Computed values

L21 ScNi2Al, pair: Al Sc by PET-OMATPES scaled to r2SCAN, in a cluster expansion on structures that the potential relaxed and DFT didn't => order–disorder transition temperature from an MLIP-based cluster expansion scaled to DFT 3050 K, DFT-scaled temperature for complete loss of chemical long-range order from an MLIP cluster expansion (CE) 3240 K, antisite concentration at 1000 K from a DFT-scaled cluster expansion of a machine-learned potential 0.1 %, E_ord (MLIP-CE, scaled to DFT) 81 meV/atom